DFT results

| formula | symmetry | system | method | result |
|---|---|---|---|---|
| trigonal WSi3C4 | P3m1 | - | DFT (r2SCAN) | density of states within about 0.2 eV of the Fermi level 0.257 states/eV per atom |
| trigonal SnHf2CGe2 | P3m1 | - | PBE+SOC | density of states within about 0.2 eV of the Fermi level 0.509 states/eV per atom |
| tetragonal Sc2ZnSi | P4/mmm | at 1.5 GPa | AM05 | density of states within about 0.2 eV of the Fermi level 0.661 states/eV per atom; mean Fermi velocity 2.949 10⁵ m/s |
| SbB3N4 | Pmm2 | - | PBE+D3(BJ) | density of states within about 0.2 eV of the Fermi level 0.235 states/eV per atom |
| orthorhombic WCrSiN | Pmm2 | - | r2SCAN+rVV10 | density of states within about 0.2 eV of the Fermi level 0.466 states/eV per atom; mean Fermi velocity 2.936 10⁵ m/s; spin polarisation near the Fermi level 20.71 %; largest spin moment on one atom 1.665 μB |
| monoclinic Zr3MoSi4 | Pm | - | DFT (PBEsol) | density of states within about 0.2 eV of the Fermi level 0.579 states/eV per atom |
| TiZrN2 | P-6m2 | +3% biaxial strain in the (10-10) plane | DFT (LDA) | density of states within about 0.2 eV of the Fermi level 0.317 states/eV per atom; mean Fermi velocity 4.917 10⁵ m/s; energy relative to the unstrained cell 33.53 meV/atom; mean in-plane stress, positive in tension 16.60 GPa |
| Sr2SbNbO6 | P4/mmm | - | DFT (PBE) | density of states within about 0.2 eV of the Fermi level 0.170 states/eV per atom; shear modulus (Hill average) 44.65 GPa; Young's modulus (Hill average) 118.8 GPa; elastic constant C11 244.8 GPa; elastic constant C12 66.69 GPa; elastic constant C13 53.33 GPa |